Compound, Space group, Case, Theory, Remark, Result, expt.
tetragonal In2GeTe, "I-42d, No. 122", compare: mixture, LDA, -, volume in the local-density approximation 31.19 A^3/atom; formation energy in the local density approximation -0.104 eV per atom, -
trigonal Ge2As2Te5, "P-3m1, No. 164", -, optB86b-vdW, -, magnetic moment per atom 0.00 μB/atom, -
monoclinic La2IrO6, "P2_1/c, No. 14", (10-2) surface, r²SCAN, -, specific surface energy 0.65 J/m^2, -
Cs2HfF6, P-3m1, -, HSE06, -, calculated Eg (direct) 9.58 eV; calculated band gap with SOC 9.53 eV, -
orthorhombic WO3 (tungstic oxide), "Pbcm, No. 57", tin substitutional on tungsten (Sn_W), "r²SCAN, against HSE06's band edges", -, donor energy level below the bottom of the conduction band 1.81 eV; acceptor CTL w.r.t. VBM 1.09 eV; distance of the deepest charge transition level from the closer band edge 1.09 eV; photon energy ħω_max at the maximum of the defect emission band 0.98 eV; classical barrier for nonradiative carrier capture 0.20 eV, -
orthorhombic LiNiMnO4, "Imma, No. 74", -, HSE06, -, formation enthalpy -1.64 eV per atom, -
α-dimagnesium silicate, -, -, PBEsol, -, magnetic moment per atom 0.00 μB/atom, -
orthorhombic MgAl2GeN4, "Pmn2_1, No. 31", (010) surface, "DD-RSH-CAM, as a correction to r²SCAN", about 0.5 eV less on a face of like energy, DD-RSH-CAM ionization potential of the most stable surface 6.81 eV; EA (DD-RSH-CAM) 1.15 eV, -
tetragonal Fe6CoSi, "P4/mmm, No. 123", -, r²SCAN, -, maximum local magnetic moment 2.66 μ_B; saturation magnetization 2.17 T; magnitude of the spin polarisation of the Fermi-level density of states 35 %; energy advantage of parallel spin alignment over the best alternative arrangement 69 meV per magnetic atom, -
rhombohedral Hf5CN4, "R-3m, No. 166", W at infinite dilution, r²SCAN, -, enthalpy of solution of W substituting for Hf 1.11 eV; solution energy of W on the Hf site at saturation 1.11 eV; ΔV per W-for-Hf substitution -3.6 Å^3, -
Lu6In5TiO18, Cm, -, r²SCANh, -, crystal density 8.14 g/cm^3; energy relative to competing phases 66 meV per atom, -
antiperovskite MgCo3C, -, -, r²SCAN, -, cell volume per atom 10.7 A^3/atom, -
SrMoO3, C2/m, -, r²SCAN+U, -, crystal density 5.99 g/cm^3; energy relative to competing phases 9 meV per atom, "SrMoO3 (perovskite, Pm-3m): density = 6.12 g/cm³ (from unit-cell volume)"
cubic KBaTa2O6, "Fm-3m, No. 225", (311) surface, r²SCAN+rVV10, -, specific surface energy 1.66 J/m^2, -
tetragonal Ba2Fe2OS2F2, "I4/mmm, No. 139", -, r²SCAN, -, crystal density 5.17 g/cm^3; energy relative to competing phases 39 meV per atom, -
WZ indium(III) phosphide, -, copper in an interstitial position (Cu_i), r²SCAN, -, volume change on inserting one Cu atom 14.7 Å^3; difference in total cell magnetic moment (with minus without one interstitial Cu atom) 0.00 μ_B, -